1. MnFe6In4GaO18 in Pnnm: r2SCAN+U+rVV10, by a search for non-collinear orders net moment with spins free to turn 2.92 μB per formula unit